Simulation summary

compound	space group	theory	result
La2CoMnO6	R-3	r²SCAN+U	effective density of valence states at 300 K 7.2e+19 per cm³; distance to the next valence band of its spin 0.04 eV; distance to the valence top of the other spin 0.19 eV
Th3Am2O9	I-4m2	DFT-HSE06	calculated band gap 1.96 eV
Ag2AuGeTe4	I-42m	r²SCAN+rVV10	mean Bader charge (Ag) 0.11 e; mean Bader charge (Au) -0.24 e; mean Bader charge (Ge) 0.42 e; mean Bader charge (Te) -0.10 e
AlCo5Zr2B2	P4/mbm	DFT-r2SCAN	resistivity times mean free path along worst axis 39.1 ×10⁻¹⁶ Ω m²; spin polarisation of current 67 %